Computed values

r²SCAN run on ZnKP [No. 194] finished: net magnetic moment = 0.0 μB per atom
HSE run on ordered ZnTe0.25S0.75 [No. 160] finished: net magnetic moment = 0.0 μB per atom
r2SCAN+rVV10 run on Ca5As3 [No. 193] (remark: the magnetic order is undecided) finished: net magnetic moment = 0.1 μB per atom
r2SCAN+rVV10 run on Sb4O5I2 [No. 14] finished: net magnetic moment = 0.0 μB per atom